Al(CH₂CHCH₂)(CH₃)* dissociation into Al(CH₃)* and CH₂CHCH₂* on the Al/Ir-terminated IrAl(110) surface / harmonic transition-state theory on rev-vdW-DF2 (remark: this method missed its lab check on barriers) / log₁₀ of the forward rate constant kf (s⁻¹) at 200 °C: 10.3 / log₁₀ of the forward rate constant kf (s⁻¹) at 300 °C: 10.7 / log₁₀ of the forward rate constant kf (s⁻¹) at 400 °C: 11.0 / log10 of the backward rate constant in site⁻¹ s⁻¹ at 300 °C and unit coverages: 5.2
reaction Ti(CH3)2Cp2* → Ti(cyclo[CCHCHCHCH])(CH3)2(Cp)* + H* on Al-terminated Al3Ti(110) precovered with 2.7 CH3CH(CH2)CH3 per nm², 1.87 nm² of surface per periodic cell / harmonic transition-state theory on RPBE//rev-vdW-DF2 (remark: the program warned about an electronic state; an adsorbed state may be short-lived; it may split as it lands; the barrier may be too high, as the path starts above the reactants' lowest state; may be too fast, as any rise to the separated fragments isn't counted; the reactant is unbound in this method, so this means little) / log₁₀ of the forward rate constant kf (s⁻¹) at 200 °C: -8.8 / log₁₀ of the forward rate constant kf (s⁻¹) at 300 °C: -5.1 / log₁₀ of the forward rate constant kf (s⁻¹) at 400 °C: -2.5
decomposition of surface-bound CH₃CH₂OH to surface-bound CH₃CHOH and H on Mo(110) with 10.7 coadsorbed F atoms per nm², 1.12 nm² of surface per periodic cell / harmonic transition-state theory on rev-vdW-DF2 (remark: this method missed its lab check on clean surfaces' barriers; the layer has a lower arrangement that the search missed; the barrier may be too high, as the path starts above the reactants' lowest state; the layer rearranges into a higher form than its reference, and a lower one may exist) / log₁₀ of the forward rate constant kf (s⁻¹) at 200 °C: 1.1 / log₁₀ of the forward rate constant kf (s⁻¹) at 300 °C: 3.1 / log₁₀ of the forward rate constant kf (s⁻¹) at 400 °C: 4.6
Al(CH₃)Cl* → Al(CH₃)* + Cl* on Al/Sc-terminated Al₃Sc(111) / harmonic transition-state theory on RPBE//rev-vdW-DF2 / log₁₀ of the forward rate constant kf (s⁻¹) at 200 °C: 11.2 / log₁₀ of the forward rate constant kf (s⁻¹) at 300 °C: 11.5 / log₁₀ of the forward rate constant kf (s⁻¹) at 400 °C: 11.7 / log10 of the backward rate constant in site⁻¹ s⁻¹ at 300 °C and unit coverages: 11.9
the reaction hfac* + N2H4* → Hhfac* + NH2NH* on Rh(211), Hhfac: hexafluoroacetylacetone (enol), hfac: hexafluoroacetylacetonate / harmonic transition-state theory on rev-vdW-DF2 (remark: this method missed its lab check on barriers; a lower minimum lies just before the saddle) / log10 of the forward rate constant in site⁻¹ s⁻¹ at 200 °C and unit coverages: 9.3 / log10 of the forward rate constant in site⁻¹ s⁻¹ at 300 °C and unit coverages: 9.8 / log10 of the forward rate constant in site⁻¹ s⁻¹ at 400 °C and unit coverages: 10.2
reaction WOF₄* + H* → WOF₃* + HF* on Si-terminated tetragonal WSi₂(112) / harmonic transition-state theory on r2SCAN+rVV10//rev-vdW-DF2 (remark: the same calculation in rev-vdW-DF2 missed its lab check on barriers) / log10 of the forward rate constant in site⁻¹ s⁻¹ at 200 °C and unit coverages: -3.3 / log10 of the forward rate constant in site⁻¹ s⁻¹ at 300 °C and unit coverages: -0.5 / log10 of the forward rate constant in site⁻¹ s⁻¹ at 400 °C and unit coverages: 1.5 / log10 of the backward rate constant in site⁻¹ s⁻¹ at 300 °C and unit coverages: -4.7
adsorbate reaction NH* + O* ⟶ OH* + N* on the (101̄1) surface of ruthenium / harmonic transition-state theory on optB88-vdW//rev-vdW-DF2 (remark: the same calculation in rev-vdW-DF2 missed its lab check on barriers) / log10 of the forward rate constant in site⁻¹ s⁻¹ at 200 °C and unit coverages: -1.0 / log10 of the forward rate constant in site⁻¹ s⁻¹ at 300 °C and unit coverages: 1.4 / log10 of the forward rate constant in site⁻¹ s⁻¹ at 400 °C and unit coverages: 3.2 / log10 of the backward rate constant in site⁻¹ s⁻¹ at 300 °C and unit coverages: 5.8
surface reaction CH₂CCHCCH_ads → CH₂CCHC_ads + CH_ads at the Al-terminated (001) surface of θ-CuAl₂ / harmonic transition-state theory on optB88-vdW//rev-vdW-DF2 (remark: the same calculation in rev-vdW-DF2 missed its lab check on barriers) / log₁₀ of the forward rate constant kf (s⁻¹) at 200 °C: 1.5 / log₁₀ of the forward rate constant kf (s⁻¹) at 300 °C: 3.5 / log₁₀ of the forward rate constant kf (s⁻¹) at 400 °C: 5.0 / log10 of the reactive sticking coefficient at 300 °C: 0.0